Calculated properties

According to r²SCAN+D3(BJ), C12H10Cl2ZnN2O4 (P-1) has a calculated Eg^dir of 2.944 eV.
At the optB88-vdW level, C2Br3N (P2_1/c) (under an applied pressure of 1.5 GPa) shows a calculated Eg^dir of 3.041 eV.
According to LDA+U, hexagonal La2O3 (P-3m1) has a calculated Eg^dir of 3.802 eV. Measurements on La2O3 (C-form, Ia-3) find an optical gap of 5.6 eV (film, onset of strong absorption, UV absorption edge).
At the rVV10 level, C7H5AtO2 (P21) shows a calculated Eg^dir of 2.065 eV.